Computed values

NbPtAl₂ intermetallic (P4/mmm, no. 123), +0.75% uniaxial deformation along [001]; HSE06; frequency of the lowest Γ-point optical mode (negative values denote imaginary frequencies): 92.67 cm⁻¹
Ta6Te3S (Amm2), -2% uniaxial strain along [010]; rVV10; frequency of the lowest Γ-point optical mode (negative values denote imaginary frequencies): 43.73 cm⁻¹
tetragonal YSi₂, -1.5% uniaxial deformation along [100]; PET-OMat-S (machine-learned potential); frequency of the lowest Γ-point optical mode (negative values denote imaginary frequencies): 91.12 cm⁻¹
SiGe₄C (P3m1, no. 156), 1.5 GPa; HSE06; frequency of the lowest Γ-point optical mode (negative values denote imaginary frequencies): 67.45 cm⁻¹
PdPtAgIn intermetallic (I4/mmm, no. 139); PBEsol; frequency of the lowest Γ-point optical mode (negative values denote imaginary frequencies): 85.65 cm⁻¹
1T-HfSe2 (P-3m1), +1.6% uniaxial strain along [1-100], other dimensions held; vdW-DF3-opt1; frequency of the lowest Γ-point optical mode (negative values denote imaginary frequencies): 92.42 cm⁻¹
chalcopyrite CuGaSe2 (I-42d); CHGNet 0.3.0+D3(BJ) (machine-learned potential); frequency of the lowest Γ-point optical mode (negative values denote imaginary frequencies): 15.90 cm⁻¹
BeCuAs (R-3m); r2SCAN; frequency of the lowest Γ-point optical mode (negative values denote imaginary frequencies): 48.52 cm⁻¹; lattice thermal conductivity (κ_xx + κ_yy + κ_zz)/3 at 300 K: 1.578 W/mK; 300 K lattice thermal conductivity (LTC) transverse to the c axis: 1.675 W/mK; lattice contribution to the c-axis thermal conductivity at 300 K: 1.385 W/mK; isotropic average of the lattice thermal conductivity tensor at 300 K in the absence of isotopic disorder: 1.579 W/mK
lead selenide (PbSe₂) (I4/mcm, no. 140); GFN1-xTB (tight binding); frequency of the lowest Γ-point optical mode (negative values denote imaginary frequencies): 34.77 cm⁻¹
MoW2N6 (C222), at 1 GPa; r2SCAN+D3(BJ); frequency of the lowest Γ-point optical mode (negative values denote imaginary frequencies): -49.74 cm⁻¹
Pb2CdSnSe4 (R3m), -1.6% uniaxial strain along [0001]; MACE-MPA-0 (machine-learned potential); frequency of the lowest Γ-point optical mode (negative values denote imaginary frequencies): 38.64 cm⁻¹
Be₄Se₃O (P4̄3m, no. 215), -1% uniaxial deformation along [110]; PBEsol; frequency of the lowest Γ-point optical mode (negative values denote imaginary frequencies): 142.7 cm⁻¹; direction-averaged optical dielectric constant: 6.209; direction-averaged n(0): 2.492
SeO₂ (Fdd2, no. 43); PBEsol; frequency of the lowest Γ-point optical mode (negative values denote imaginary frequencies): 23.90 cm⁻¹
tin molybdenum germanide (SnMoGe₂) (Pmc2₁, no. 26); HSE06; frequency of the lowest Γ-point optical mode (negative values denote imaginary frequencies): -32.95 cm⁻¹
K2TlBiI4Br2 (P1); r2SCAN; frequency of the lowest Γ-point optical mode (negative values denote imaginary frequencies): 26.37 cm⁻¹; direction-averaged optical dielectric constant: 4.130; direction-averaged n(0): 2.032
ilmenite NbLiO₃; r2SCAN+D3(BJ); frequency of the lowest Γ-point optical mode (negative values denote imaginary frequencies): 176.8 cm⁻¹; direction-averaged optical dielectric constant: 4.195; direction-averaged n(0): 2.048; birefringence (n_e − n_o): -0.387; vs experimental value: NbLiO3 (R3c): electronic permittivity = 4.5 (single crystal, at 1060 nm, square of refractive index at 1.06 um), refractive index = 2.2 (at 1550 nm), size of the birefringence = 0.09 (single crystal, at 589 nm)
Bi₂S₂Te (C2/m, no. 12), +1.5% uniaxial deformation along [100]; PET-OMat-S+D3(BJ) (machine-learned potential); frequency of the lowest Γ-point optical mode (negative values denote imaginary frequencies): 45.19 cm⁻¹
L12 Pt3Sn (Pm-3m), +2% biaxial strain in the (001) plane, other dimensions held; PBEsol; frequency of the lowest Γ-point optical mode (negative values denote imaginary frequencies): 73.99 cm⁻¹
barium lanthanum ruthenium oxide (Ba₂LaRuO₆) (R3̄, no. 148), -1% uniaxial deformation along [0001]; r2SCAN (remark: not the ground state); frequency of the lowest Γ-point optical mode (negative values denote imaginary frequencies): 55.34 cm⁻¹
Nb₅TaAs₂P₄ (Imm2, no. 44); PBEsol; frequency of the lowest Γ-point optical mode (negative values denote imaginary frequencies): 63.27 cm⁻¹
calcium scandium oxide (Ca₃Sc₄O₉) (R3̄, no. 148); r2SCAN; frequency of the lowest Γ-point optical mode (negative values denote imaginary frequencies): -218.6 cm⁻¹
vanadium molybdenum fluoride (VMoF₆) (R3̄, no. 148), +1.5% uniaxial deformation along [112̄0]; MACE-MPA-0 (machine-learned potential); frequency of the lowest Γ-point optical mode (negative values denote imaginary frequencies): 108.1 cm⁻¹
Mo₃NbS₂Se₆ (P3m1, no. 156); r2SCAN+D3(BJ); frequency of the lowest Γ-point optical mode (negative values denote imaginary frequencies): 17.02 cm⁻¹
silver copper aluminum sulfide (AgCuAl₂S₄) (I4̄2m, no. 121); PBEsol; frequency of the lowest Γ-point optical mode (negative values denote imaginary frequencies): 68.78 cm⁻¹
cadmium zinc tungsten oxide (CdZn₃W₄O₁₆) (P2, no. 3); r2SCAN; frequency of the lowest Γ-point optical mode (negative values denote imaginary frequencies): 69.26 cm⁻¹; direction-averaged optical dielectric constant: 4.804; direction-averaged n(0): 2.192
BaLaNi2Bi2 (P-3m1); SevenNet-l3i5 (machine-learned potential); frequency of the lowest Γ-point optical mode (negative values denote imaginary frequencies): 26.79 cm⁻¹
ScInGaAl intermetallic (Pmmm, no. 47); HSE06; frequency of the lowest Γ-point optical mode (negative values denote imaginary frequencies): 108.0 cm⁻¹
InGeSbSe4 (R3m); rVV10; frequency of the lowest Γ-point optical mode (negative values denote imaginary frequencies): 38.09 cm⁻¹
cesium rubidium bismuth sulfide (CsRbBi₂S₄) (C2, no. 5), under +2.4% shear between [100] and [010]; HSE06; frequency of the lowest Γ-point optical mode (negative values denote imaginary frequencies): 35.20 cm⁻¹
Li5CuO2Te (P4/mmm); PBEsol; frequency of the lowest Γ-point optical mode (negative values denote imaginary frequencies): 112.2 cm⁻¹; direction-averaged optical dielectric constant: 4.950; direction-averaged n(0): 2.225
ZrTi₂S₄Se₂ (P3m1, no. 156), (0001) biaxial strain, ε_∥ = +1%, ε_⊥ = 0; rVV10; frequency of the lowest Γ-point optical mode (negative values denote imaginary frequencies): 19.98 cm⁻¹
Ti2SiGeO8 (I-4m2), on the lattice of Hf2SiGeO8; HSE06; frequency of the lowest Γ-point optical mode (negative values denote imaginary frequencies): -123.5 cm⁻¹